With WC, we obtain for BiBaKI6 (space group P312, #149) a θD from the mean sound velocity of 69.04 K.

With GGA-PBEsol, we obtain for BaHN (space group Pnma, #62) a θD from the mean sound velocity of 233.0 K.

Calculations on CuAg (space group P4/mmm, #123) with AM05 yield a θD from the mean sound velocity of 289.4 K.

With GFN1-xTB (tight binding), we obtain for Ga3AlAs3Sb (space group Amm2) a θD from the mean sound velocity of 261.9 K.

Calculations on ordered Rb0.2Cs0.8F (space group C2/m, #12) with HSE yield a θD from the mean sound velocity of 172.9 K.

With r²SCAN, we obtain for AlAu2Mg (space group P4/mmm, #123) a θD from the mean sound velocity of 226.3 K.

With GGA-PBEsol, we obtain for TaHf3C4 (space group Pmmm, #47) a θD from the mean sound velocity of 572.0 K.

Calculations on PtMn3N (space group P-4m2, #115) with GGA-PBEsol yield a θD from the mean sound velocity of 456.6 K.

With GGA-PBEsol, we obtain for AlCu2Ta (space group P4/mmm, #123) a θD from the mean sound velocity of 367.2 K.

With r²SCAN, we obtain for RhMo (space group P4/mmm, #123) a θD from the mean sound velocity of 499.7 K.

With rigid-ion Morse (force field), we obtain for Ca2Sr3BaO6 (space group C2/m, #12) a θD from the mean sound velocity of 389.9 K.

Calculations on PbSr4TeSe4 (space group I4/m, #87) with MACE-MPA-0 (machine-learned potential) yield a θD from the mean sound velocity of 232.7 K.

Calculations on NiTaZrSi3 (space group Amm2, #38) with GGA-PBEsol yield a θD from the mean sound velocity of 421.6 K.

With HSE, we obtain for Al2Cu3Ir (space group Cmmm, #65) a θD from the mean sound velocity of 354.8 K.

Calculations on WVB4 (space group Immm, #71) with r²SCAN yield a θD from the mean sound velocity of 756.9 K.

Calculations on ordered Mg0.5Cd0.5S0.25Se0.75 (space group P3m1, #156) with GGA-PBEsol yield a θD from the mean sound velocity of 212.7 K.

With r²SCAN, we obtain for Ga3AlBSb5 (space group Imm2) a θD from the mean sound velocity of 295.4 K.

With PET-MAD-S 1.6 (machine-learned potential), we obtain for ordered Sn0.5Ge0.3Si0.2 (space group Cm, #8) a θD from the mean sound velocity of 253.9 K.

With HSEsol, we obtain for Y2SiSe (space group P4/mmm, #123) a θD from the mean sound velocity of 365.5 K.

Calculations on YSc4GaN6 (space group Pmmm) with GGA-PBEsol yield a θD from the mean sound velocity of 754.5 K.

With PET-OMAD-S (machine-learned potential), we obtain for Ga3NP2 (space group Imm2, #44) a θD from the mean sound velocity of 452.4 K.

Calculations on AlNbO4 (aluminum niobate) (space group I-4m2, #119) with GGA-PBEsol yield a θD from the mean sound velocity of 573.9 K.

With GGA-PBEsol, we obtain for ordered Mg0.875Hg0.125O (space group Pmmm, #47) a θD from the mean sound velocity of 624.6 K.

With GGA-PBEsol, we obtain for HfNb3AuIn (space group P1) a θD from the mean sound velocity of 274.1 K.